Computed values

Compound, Case, Functional, Remark, Result
interstitial oxygen near the interface between amorphous HfO₂ and the underlying amorphous In₂O₃, "3.1 Å from interface 1 in a-HfO₂, bonded to 3 Hf for q = 0 and to 3 Hf for q = -2", HISS, one site in one model; shallow levels aren't counted; includes a wider rearrangement of the stack; the defect moves or rebonds away from this site; its depth differs with its charge, stable charge with the Fermi level at the VBM of amorphous In2O3 0.00 e; stable charge with the Fermi level at the CBM of amorphous In2O3 -2 e
MoBr4 adsorbed on Si-terminated tetragonal MoSi2(112) precovered with 6.5 Br per nm², 1.24 nm² cell, optB88-vdW//rev-vdW-DF2, the same calculation in rev-vdW-DF2 missed its lab check on clean surfaces; the surface itself rearranges; the layer has a lower arrangement that the search missed, adsorption energy (negative if bound) -0.66 eV